{"formula": "a bilayer of PtSSe (Se-Pt-S from the bottom) on H-MoTe2 midway between AbA BaC and AbA CbA stacking", "case": "sites lettered from the bottom, anions in capitals, strained to a common lattice", "xc": "r2SCAN+rVV10", "remark": "not checked against measurements", "energy relative to AbA BaC stacking [meV per unit cell]": 25.44, "interlayer spacing between the facing atomic planes [Å]": 3.506, "electrostatic potential step (vacuum above minus below) [mV]": -835.4}